| formula | symmetry | case | theory | remark | result |
|---|---|---|---|---|---|
| B-substituted Ga$_{0.75}$Sc$_{0.25}$N in the rocksalt structure (B cation-site fraction 2.08%) | - | stress-free, one quasi-random Ga35Sc12BN48 cell | r²SCAN | the same calculation in r2SCAN+rVV10 missed its lab check | ΔE vs. wurtzite (B4) 516.1 meV per formula unit |
| COS adsorbed on the α-cristobalite SiO$_{2}$ (101) surface (4.9 single silanols nm⁻²) | - | coverage 0.61 per nm², intact | RPBE-D3//r2SCAN+rVV10 | the same calculation in r2SCAN+rVV10 missed its lab check | adsorption energy, defined as E(adsorbate/surface) − E(surface) − E(free adsorbate) -0.26 eV |
| gas-phase reaction TaCl4(OCH2CF3) → TaCl4 + OCH2CF3 | - | - | r2SCAN-D4//PBE0-D3(BJ) | not checked against measurements | bond dissociation enthalpy at 298 K 376.3 kJ/mol |
| clean anatase TiO$_{2}$(101) with adsorbed SiH$_{3}$ | - | coverage 0.86 per nm², intact | r2SCAN+rVV10 | a self-trapped state could be lower; the gap nearly closes, so it's sensitive to the cell and method | shortest Si-O bond length between adsorbate and surface 1.66 angstrom; maximum change in Si–H bond length upon adsorption 0.003 angstrom |
| reaction MoCl$_{4}$(OH)(g) + e⁻ → MoCl$_{3}$(OH)(g) + Cl⁻(g) | - | - | r2SCAN-D4//ωB97X-D3(BJ) | not checked against measurements | 0 K thermochemical limit for the reaction -1.08 eV |
| the gas-phase dissociation Zr(MeCp)2 → Zr(MeCp) + MeCp | - | - | r2SCAN-D4//ωB97X-D3(BJ) | not checked against measurements; a ground state's spin is unsure | BDE at 0 K 4.51 eV |
| the reaction Ir(C2H4)(Cp)* → Ir(Cp)* + C2H4* on Ir(211) | - | - | rev-vdW-DF2 | this method missed its lab check | transition-state energy relative to the adsorbed reactant 0.35 eV |
| Cu adatom on the (100) surface of fcc Cu | - | ideal cut | RPBE | the same calculation in r2SCAN missed its lab check | migration activation energy 0.50 eV; activation energy of diffusion, formation plus migration 1.05 eV |
| bare RuAl(110) surface | - | surface Al atom (bonded to 6 Ru and 3 Al, and to F of the adsorbate; level with the adsorbate-free surface's top heavy atom) beside reacted CF2 (split into CF (on Ru) and F (on Al)), coverage 1.00 per nm² | PBEsol ΔSCF on r2SCAN+rVV10 geometries | its lab check passed, but had no case like this; other products may be lower | Al 2p3/2 chemical shift referenced to the substrate's own Al 2p3/2 line 1.04 eV |
| Cl$_{2}$ adsorption complex on fully NH-terminated TiN(111), the NH sitting in the following N layer positions | - | coverage 1.08 per nm², reacted: split into 2 × Cl (on Ti), 1 Cl-Cl bond opened | RPBE | an idealized termination | shortest Cl-Ti bond length between adsorbate and surface 2.41 angstrom |
| Ta$_{2}$Be$_{17}$ | R$\bar{3}$m | r2SCAN structure | r2SCAN + SOC | - | ⟨v$_{F}$⟩ 6.16 ×10⁵ m/s |
| zinc-blende Si$_{0.5}$Ge$_{0.5}$ | F$\bar{4}$3m | germanium–silicon divacancy ($\mathrm{V_{Ge}}$–$\mathrm{V_{Si}}$), an ordered alloy, charge -3, spin 1/2, about C1 symmetry, nucleus: Ge with 3 Si at 2.43 to 2.45 Å, 3.3 Å from the atom with the most spin | DD-PBE0 on HSE06 geometries | sensitive to the k-mesh; rough, as it's sensitive to the k-mesh; the isotropic part lacks core polarization | isotropic component of the germanium-73 hyperfine tensor -17.9 MHz; b(⁷³Ge) (hyperfine tensor with A∥ = a + 2b) -0.45 MHz |